{"compound": "a free-standing (101) film of 5 cation layers cut from tetragonal (P42/nmc) ZrO2", "system": "indexed on a 3.6 × 3.6 × 5.2 Å cell, with 5 H2O taken up on each face per 45 Å² cell", "method": "r2SCAN+rVV10", "remark": "not checked against measurements; some molecules are loosely bound and turn easily; sensitive to the arrangement of H", "layer-averaged cation Bader charge (cation layer 1, numbered from the side with the higher vacuum level) [e]": 2.69, "layer-averaged cation Bader charge (cation layer 2, numbered from the side with the higher vacuum level) [e]": 2.69, "layer-averaged cation Bader charge (cation layer 3, numbered from the side with the higher vacuum level) [e]": 2.69, "layer-averaged cation Bader charge (cation layer 4, numbered from the side with the higher vacuum level) [e]": 2.69, "layer-averaged cation Bader charge (cation layer 5, numbered from the side with the higher vacuum level) [e]": 2.69}
{"compound": "a free-standing (011) film of 8 cation layers cut from polar orthorhombic (Pca21) Hf0.5Zr0.5O2", "system": "polar axis c, Hf and Zr in alternate planes, with 3 H2O taken up on each face per 37 Å² cell", "method": "r2SCAN+rVV10", "remark": "not checked against measurements", "average Bader charge on the cations of cation plane 1, counting from the surface with positive polarization charge [e]": 2.67, "average Bader charge on the cations of cation plane 2, counting from the surface with positive polarization charge [e]": 2.67, "average Bader charge on the cations of cation plane 3, counting from the surface with positive polarization charge [e]": 2.67, "average Bader charge on the cations of cation plane 4, counting from the surface with positive polarization charge [e]": 2.67, "average Bader charge on the cations of cation plane 5, counting from the surface with positive polarization charge [e]": 2.67, "average Bader charge on the cations of cation plane 6, counting from the surface with positive polarization charge [e]": 2.67}
{"compound": "unsupported (-111) nanosheet comprising 5 cationic layers of m-HfO2 (P21/c)", "system": "in-plane lattice: relaxed, reference area: as cut, surfaces: bare", "method": "r2SCAN+rVV10", "remark": "not checked against measurements", "avg. cation Bader charge, cation layer no. 1 from surface, avg. of both faces [e]": 2.62, "avg. cation Bader charge, cation layer no. 2 from surface, avg. of both faces [e]": 2.65, "avg. cation Bader charge, cation layer no. 3 from surface, avg. of both faces [e]": 2.65}
{"compound": "free-standing (001)-oriented anatase TiO2 film (I41/amd, 6 cation layers thick)", "system": "2×2 cell, with 1 × (O replaced by 2 Cl) on each face per 57 Å² cell", "method": "r2SCAN+rVV10", "remark": "not checked against measurements", "avg. cation Bader charge, cation layer no. 1 from surface, avg. of both faces [e]": 2.27, "avg. cation Bader charge, cation layer no. 2 from surface, avg. of both faces [e]": 2.36, "avg. cation Bader charge, cation layer no. 3 from surface, avg. of both faces [e]": 2.36}